Computed values

| crystal | system | method | remark | result |
|---|---|---|---|---|
| a 4-layer stack of WS2 in AbA BcB CaC BcB stacking | sites lettered from the bottom, anions in capitals | LDA | not checked against measurements | atom-averaged electrostatic potential of layer 2 minus that of layer 1 (counting from the bottom) -66.7 mV; atom-averaged electrostatic potential of layer 3 minus that of layer 2 (counting from the bottom) -77.7 mV; atom-averaged electrostatic potential of layer 4 minus that of layer 3 (counting from the bottom) 65.5 mV |
| 5-layer stack of H-MoTe2 in AbA BcB AbA BcB AbA stacking | sites lettered from the bottom, anions in capitals | LDA | not checked against measurements | atom-averaged electrostatic potential of layer 2 minus that of layer 1 (counting from the bottom) -48.8 mV; atom-averaged electrostatic potential of layer 3 minus that of layer 2 (counting from the bottom) 58.5 mV; atom-averaged electrostatic potential of layer 4 minus that of layer 3 (counting from the bottom) -58.5 mV; atom-averaged electrostatic potential of layer 5 minus that of layer 4 (counting from the bottom) 48.8 mV |
| 4-layer stack of InSe in AbbA CaaC AccA CaaC stacking | sites lettered from the bottom, anions in capitals | LDA | not checked against measurements | atom-averaged electrostatic potential of layer 2 minus that of layer 1 (counting from the bottom) 33.3 mV; atom-averaged electrostatic potential of layer 3 minus that of layer 2 (counting from the bottom) -3.5 mV; atom-averaged electrostatic potential of layer 4 minus that of layer 3 (counting from the bottom) -19.4 mV |
| 5-layer stack of BN in Ab Ba Ac Ca Ac stacking | sites lettered from the bottom, anions in capitals | LDA | not checked against measurements | atom-averaged electrostatic potential of layer 2 minus that of layer 1 (counting from the bottom) 19.5 mV; atom-averaged electrostatic potential of layer 3 minus that of layer 2 (counting from the bottom) 143.6 mV; atom-averaged electrostatic potential of layer 4 minus that of layer 3 (counting from the bottom) 4.4 mV; atom-averaged electrostatic potential of layer 5 minus that of layer 4 (counting from the bottom) -16.8 mV |
| a 7-layer stack of MoS2 in AbA BcB CaC AbA BcB CaC AbA stacking | sites lettered from the bottom, anions in capitals | optB86b-vdW | not checked against measurements | atom-averaged electrostatic potential of layer 2 minus that of layer 1 (counting from the bottom) -50.2 mV; atom-averaged electrostatic potential of layer 3 minus that of layer 2 (counting from the bottom) -59.2 mV; atom-averaged electrostatic potential of layer 4 minus that of layer 3 (counting from the bottom) -59.4 mV; atom-averaged electrostatic potential of layer 5 minus that of layer 4 (counting from the bottom) -59.4 mV; atom-averaged electrostatic potential of layer 6 minus that of layer 5 (counting from the bottom) -59.4 mV; atom-averaged electrostatic potential of layer 7 minus that of layer 6 (counting from the bottom) -66.6 mV |
| a 7-layer stack of WSe2 in AbA BcB CaC AbA BcB CaC AbA stacking | sites lettered from the bottom, anions in capitals | r2SCAN+rVV10 | not checked against measurements | atom-averaged electrostatic potential of layer 2 minus that of layer 1 (counting from the bottom) -40.4 mV; net electron transfer from layer 1 to the overlying layer 2 1.35 ×10¹² cm⁻²; atom-averaged electrostatic potential of layer 3 minus that of layer 2 (counting from the bottom) -49.1 mV; net electron transfer from layer 2 to the overlying layer 3 1.46 ×10¹² cm⁻²; atom-averaged electrostatic potential of layer 4 minus that of layer 3 (counting from the bottom) -49.6 mV; net electron transfer from layer 3 to the overlying layer 4 1.47 ×10¹² cm⁻² |
| multilayer MoSe$_2$ with 4 layers in AbA–BcB–CbC–BcB registry | sites lettered from the bottom, anions in capitals | rev-vdW-DF2 | not checked against measurements | atom-averaged electrostatic potential of layer 2 minus that of layer 1 (counting from the bottom) -42.8 mV; atom-averaged electrostatic potential of layer 3 minus that of layer 2 (counting from the bottom) -1.9 mV; atom-averaged electrostatic potential of layer 4 minus that of layer 3 (counting from the bottom) -9.7 mV |